First-principles data

compound, case, functional, remark, Fermi contact coupling A_iso of ¹⁷O [MHz], principal ¹⁷O hyperfine coupling constant of smallest magnitude [MHz], ¹⁷O HFC tensor principal value of intermediate magnitude [MHz], ¹⁷O HFC tensor principal value of greatest magnitude [MHz]
a-InGaZnO4 obtained at a quenching rate of 270 K ps⁻¹, "O atom (neighbours In at 2.10 Å (which has 4 O), In at 2.15 Å (5 O), In at 2.18 Å (5 O), Zn at 2.38 Å (5 O); 2.52 Å from the defect) at interstitial H (charge 0; as H on metal; nearest metals Zn at 1.8 Å, In at 2.1 Å, In at 2.7 Å, Ga at 3.2 Å and In at 3.5 Å)", r2SCAN, a learned potential made the glass; the structure isn't a minimum in HSE06; this form is never the stable one in HSE06, -21.6, 0.3, 0.8, -65.8